Task: estimate the vdW-DF2 result for the Pt<sub>Al</sub> (q = 0) defect (next to 6 Al, 2 Cu and 6 Ni) in PtNi<sub>4</sub>CuAl<sub>6</sub> (No. 99) (24-atom simulation cell).
Answer: DOS within ~0.4 eV of E<sub>F</sub> 0.399 states/eV per atom

Q: What does r²SCAN give for the Cd<sub>Mn</sub> defect in MnNi<sub>3</sub> (No. 194) (1 out of 6)?
A: The DOS within ~0.4 eV of E<sub>F</sub> is 0.707 states/eV per atom, the degree of spin polarisation around E<sub>F</sub> is -49.31 %, the total spin magnetic moment of the cell is 29.98 μB and the largest single-site spin moment (m<sub>max</sub>) is 3.703 μB.

Q: What does MS-B86bl give for the (100) surface of Ru3Ir (Pmmn) (8.5 Å film)?
A: The theoretical band gap is 0.00 eV.

Task: estimate the r²SCAN result for Co<sub>7</sub>NiSiGe<sub>3</sub> (No. 6).
Answer: DOS within ~0.4 eV of E<sub>F</sub> 0.652 states/eV per atom, degree of spin polarisation around E<sub>F</sub> -38.75 % and largest single-site spin moment (m<sub>max</sub>) 1.234 μB

Q: What does r²SCAN give for InAl<sub>3</sub>P<sub>2</sub>Sb<sub>2</sub> (No. 8)?
A: The V/N is 26.1 Å³/atom.

Task: estimate the r²SCAN result for Mg<sub>2</sub>AgInSe<sub>4</sub> (No. 121).
Answer: E<sub>form</sub> -1.00 eV/atom

Q: What does GGA-PBEsol give for a (100) film of TiPdNiAu (about 8 Å thick)?
A: The DOS within ~0.2 eV of E<sub>F</sub> is 0.933 states/eV per atom.

Q: What does HSE give for TiAu<sub>4</sub>Zn<sub>3</sub> (No. 123)?
A: The DOS within ~0.4 eV of E<sub>F</sub> is 0.376 states/eV per atom.